Calculations on the etch step (*N)2(*NH)SiCl + HCl(g) + H2O(g) → (*N)2SiCl2···*NH2 + H2O(g) (HCl adding across the Si-N back bond (to *NH), with H2O as the proton's relay) on β-Si₃N₄(0001) (Cl: 6.0 nm⁻², NH: 6.0 nm⁻²) (lateral cell size: 1.50 nm²) with r2SCAN+rVV10 (remark: not checked against measurements) yield an E(slab with both reactants co-adsorbed) − E(slab) − ΣE(isolated molecules) of -0.61 eV and an overall reaction energy (isolated reactants to isolated products) of 1.76 eV.
Calculations on the etch step (*O)3Si(OCH3) + HF(g) + H2O(g) → (*O)3SiF + CH3OH(g) + H2O(g) (HF replacing OCH3, with H2O as the proton's relay) on α-cristobalite SiO₂(101) with 4.9 OCH₃ per nm² (lateral cell size: 1.63 nm²) with HSE06-D3(BJ)//r2SCAN+rVV10 with a ωB97M-V cluster correction (remark: not checked against measurements) yield an E(slab with both reactants co-adsorbed) − E(slab) − ΣE(isolated molecules) of -1.05 eV, an overall reaction energy (isolated reactants to isolated products) of -0.13 eV, a reaction energy ΔE_r (free reactants to adsorbed products, desorption excluded) of -0.29 eV and a total desorption energy of the two gaseous products of 0.16 eV.